DFT results

PBE+U predicts that Ag6FeO4 (space group P6_3mc) has a computed gap between filled and empty bands at the mesh's k-points, which can be wider than the band gap (0 if under 0.1 eV) of 0.00 eV.
DFT (PBE) predicts that Rb2Mn5As4 (space group Cmcm) has a computed gap between filled and empty bands at the mesh's k-points, which can be wider than the band gap (0 if under 0.1 eV) of 0.30 eV.